Simulation summary

Ni₅Mo [Cmmm] by SOGGA (remark: doubtful: it includes the strain energy of another functional's geometry) -> ΔEf -0.1 eV per atom
Ti₂PbCaO₆ [Amm2] by r²SCAN -> ΔEf -3.0 eV per atom
SnAlNi [I4mm] by HSE (remark: doubtful: it includes the strain energy of another functional's geometry) -> ΔEf -0.1 eV per atom
Ag₂Nb [Immm] by HSE -> ΔEf 0.4 eV per atom